Simulation summary

We ran r2SCAN+rVV10 on Ba<sub>5</sub>RhBr<sub>5</sub> (C2/m, monoclinic) and found that its electron density of states mass is 4.6 m_e, its effective density of conduction states at 300 K is 2.5e+20 per cm³, its distance to the next conduction band of its spin is 0.00 eV, its hole mass is 0.99 m_e, its hole density of states mass is 1.3 m_e and its effective density of valence states at 300 K is 3.5e+19 per cm³.
We ran r²SCAN on MgAuF<sub>5</sub> (P-1, triclinic) and found that its electron density of states mass is 11 m_e, its effective density of conduction states at 300 K is 8.9e+20 per cm³, its distance to the next conduction band is 3.91 eV, its hole mass is 3.7 m_e, its hole density of states mass is 5.7 m_e and its effective density of valence states at 300 K is 3.4e+20 per cm³.
When Tl<sub>2</sub>VCl<sub>4</sub> (I4/mmm, tetragonal) is calculated with r2SCAN+U+rVV10, the electron density of states mass is 1.7 m_e, the effective density of conduction states at 300 K is 5.6e+19 per cm³, the distance to the next conduction band of its spin is 0.03 eV, the hole mass is 7.6 m_e, the hole density of states mass is 9.8 m_e and the effective density of valence states at 300 K is 7.8e+20 per cm³.
When BiInO<sub>3</sub> (R3c, rhombohedral) is calculated with r²SCAN, the electron density of states mass is 2.5 m_e, the effective density of conduction states at 300 K is 9.9e+19 per cm³, the distance to the next conduction band is 0.77 eV, the hole mass is 2.8 m_e, the hole density of states mass is 13 m_e and the effective density of valence states at 300 K is 1.1e+21 per cm³.
We ran r²SCAN on Ag<sub>3</sub>PtRh<sub>3</sub>O<sub>8</sub> (C2/m, monoclinic) and found that its electron density of states mass is 1.8 m_e, its effective density of conduction states at 300 K is 6.2e+19 per cm³, its distance to the next conduction band is 0.55 eV, its hole mass is 3.3 m_e, its hole density of states mass is 6.1 m_e and its effective density of valence states at 300 K is 3.7e+20 per cm³.
When Hg<sub>2</sub>SIBr (C2/m, monoclinic) is calculated with r2SCAN+rVV10, the electron density of states mass is 0.26 m_e, the effective density of conduction states at 300 K is 3.3e+18 per cm³, the distance to the next conduction band is 0.52 eV, the hole mass is 1.5 m_e, the hole density of states mass is 3.3 m_e and the effective density of valence states at 300 K is 1.5e+20 per cm³.
We ran r²SCAN on Al<sub>2</sub>(B<sub>3</sub>O<sub>7</sub>)(OH) (Pnma, orthorhombic) and found that its electron density of states mass is 0.62 m_e, its effective density of conduction states at 300 K is 1.2e+19 per cm³, its distance to the next conduction band is 0.95 eV, its hole mass is 16 m_e, its hole density of states mass is 17 m_e and its effective density of valence states at 300 K is 1.8e+21 per cm³.
When CsRb<sub>2</sub>VSe<sub>4</sub> (I-42m, tetragonal) is calculated with r2SCAN+rVV10, the electron density of states mass is 1.3 m_e, the effective density of conduction states at 300 K is 3.6e+19 per cm³, the distance to the next conduction band is 0.03 eV, the hole mass is 1.5 m_e, the hole density of states mass is 1.5 m_e and the effective density of valence states at 300 K is 4.4e+19 per cm³.
When Na<sub>3</sub>LiCoTeO<sub>6</sub> (C2, monoclinic) is calculated with r2SCAN+U, the electron density of states mass is 0.33 m_e, the effective density of conduction states at 300 K is 4.7e+18 per cm³, the distance to the next conduction band of its spin is 0.95 eV, the distance to the conduction bottom of the other spin is 0.05 eV, the hole mass is 11 m_e and the hole density of states mass is 11 m_e.
We ran r²SCAN on AcCmV2O8 (I-4m2) and found that its electron density of states mass is 0.74 m_e, its effective density of conduction states at 300 K is 1.6e+19 per cm³, its distance to the next conduction band of its spin is 0.55 eV, its distance to the conduction bottom of the other spin is 0.10 eV, its hole mass is 5.6 m_e and its hole density of states mass is 5.0 m_e.
We ran r²SCAN on K<sub>4</sub>AuO<sub>4</sub> (I4/m, tetragonal) and found that its electron density of states mass is 12 m_e, its effective density of conduction states at 300 K is 1.1e+21 per cm³, its distance to the next conduction band of its spin is 2.75 eV, its distance to the conduction bottom of the other spin is 2.74 eV, its hole mass is 4.0 m_e and its hole density of states mass is 7.8 m_e.
When Rb<sub>2</sub>SnBr<sub>6</sub> (I4/m, tetragonal) is calculated with r2SCAN+rVV10, the electron density of states mass is 0.36 m_e, the effective density of conduction states at 300 K is 5.4e+18 per cm³, the distance to the next conduction band is 3.70 eV, the hole mass is 1.6 m_e, the hole density of states mass is 5.9 m_e and the effective density of valence states at 300 K is 3.6e+20 per cm³.
When GdCrO<sub>4</sub> (I4<sub>1</sub>22, tetragonal) is calculated with r2SCAN+U, the electron density of states mass is 5.9 m_e, the effective density of conduction states at 300 K is 3.6e+20 per cm³, the distance to the next conduction band of its spin is 0.20 eV, the distance to the conduction bottom of the other spin is 0.67 eV, the hole mass is 5.5 m_e and the hole density of states mass is 8.5 m_e.
When AgAuF<sub>4</sub> (Fddd, orthorhombic) is calculated with r²SCAN, the electron density of states mass is 11 m_e, the effective density of conduction states at 300 K is 8.9e+20 per cm³, the distance to the next conduction band is 0.00 eV, the hole mass is 7.1 m_e, the hole density of states mass is 8.8 m_e and the effective density of valence states at 300 K is 6.6e+20 per cm³.
We ran r2SCAN+rVV10 on NaTl<sub>2</sub>GaI<sub>4</sub> (P2/m, monoclinic) and found that its electron density of states mass is 0.34 m_e, its effective density of conduction states at 300 K is 5.1e+18 per cm³, its distance to the next conduction band is 0.13 eV, its hole mass is 0.34 m_e, its hole density of states mass is 0.35 m_e and its effective density of valence states at 300 K is 5.1e+18 per cm³.
When Cs<sub>2</sub>AgGa<sub>3</sub>F<sub>12</sub> (R-3m, rhombohedral) is calculated with r²SCAN, the electron density of states mass is 0.53 m_e, the effective density of conduction states at 300 K is 9.6e+18 per cm³, the distance to the next conduction band is 2.86 eV, the hole density of states mass is 39 m_e, the effective density of valence states at 300 K is 6.2e+21 per cm³ and the distance to the next valence band is 0.00 eV.